Simulation summary

Compound & Space group & System & Theory & Remark & Result \\
\hline
barium iron gold nitride (Ba2FeAuN) & P4/mmm & - & HSE06 & - & lowest optical-branch frequency at the BZ center (negative for an imaginary mode) 43.37 cm⁻¹ \\
Mn3ZnC & Pm-3m & +2.4% biaxial strain in the (110) plane & HSE06 & doubtful & E_strain 11.82 meV atom⁻¹ \\